Relaxed structures from a DFT study of the gas-phase ligand exchange WH(O)F3 + SiH4 → WH2(O)F2 + SiH3F

They can include metastable forms and fragments. Learned potentials proposed many of the starting structures.

The products' complex (3 F, 5 H, 1 O, 1 Si and 1 W atoms, singlet), relaxed in ωB97X-D3(BJ):
11
pbc="F F F"
W 0.645 -1.549 0.104
F 0.551 0.961 -0.023
F 2.215 -1.037 -0.783
F -0.834 -1.065 -0.973
H 1.445 -1.029 1.501
O 0.633 -3.185 0.44
Si -0.815 1.805 -0.35
H -1.91 1.208 0.438
H -0.359 -1.03 1.369
H -1.047 1.732 -1.805
H -0.524 3.188 0.084
